Calculations on a free-standing (010) slab of polar orthorhombic (Pca21) Hf0.5Zr0.5O2 with 6 cation layers (polar axis c, Hf and Zr in alternate planes, with 1 NH3 taken up on each face per 27 Å² cell) with HSE06 on r2SCAN+rVV10 geometries (remark: not checked against measurements) yield a surface energy (mean of both faces, relative to the crystal and free NH3 at 0 K) of 1.00 J/m^2, an energy with respect to the bulk monoclinic (P21/c) phase and isolated NH3 at 0 K of 343.6 meV per cation, a polymorph energy of the bulk from which the slab was cut, measured from the monoclinic (P21/c) bulk of 66.5 meV per cation and an adsorption energy per NH3 relative to the bare film (negative if favorable) of -1.369 eV. With PBEsol on r2SCAN+rVV10 geometries, we obtain for a free-standing (111) film of 8 cation layers cut from polar orthorhombic (Pca21) ZrO2 (polar axis c, with 1 × (F⁻ added on the positive face and O replaced by F on the negative face) per 46 Å² cell) (remark: not checked against measurements) a surface energy (mean of both faces, relative to the crystal and free HF and H2O at 0 K) of 0.77 J/m^2, a ΔE vs. bulk m-phase (P21/c) and free HF and H2O at 0 K of 190.5 meV per cation, a polymorph energy of the bulk from which the slab was cut, measured from the monoclinic (P21/c) bulk of 52.3 meV per cation, a reaction energy per pair of surface charges added to the bare film, consuming HF and releasing H2O (negative = favorable) of -3.444 eV and an E_vac(P+ face) − E_vac(P− face) of 0.24 eV. Calculations on a free-standing (-111) film of 5 cation layers cut from monoclinic (P21/c) HfO2 (with 1 HCl taken up on each face per 44 Å² cell) with r2SCAN on r2SCAN+rVV10 geometries (remark: not checked against measurements) yield a surface energy (mean of both faces, relative to the crystal and free HCl at 0 K) of 0.53 J/m^2, an energy with respect to the bulk monoclinic (P21/c) phase and isolated HCl at 0 K of 142.8 meV per cation and an adsorption energy per HCl relative to the bare film (negative if favorable) of -2.005 eV.